Computed values

compound	symmetry	case	theory	remark	computed band gap Eg [eV]
In₃Ag₁₂Au	Pmmm	under uniaxial strain of +1.6% in the [010] direction, other dimensions fixed	GGA-PBEsol	-	0.00
Al₂GaSb₂As	P3m1	+3% equibiaxial strain in (10-10)	GW (G₀W₀@PBE)	doubtful: the step to a band edge, which was taken from another method's bands, may not hold here	0.00
Ta2NbPC2	Pm	-	vdW-DF-cx	-	0.00
calcite-type gallium borate	-	-	HSE06@PBE	-	5.55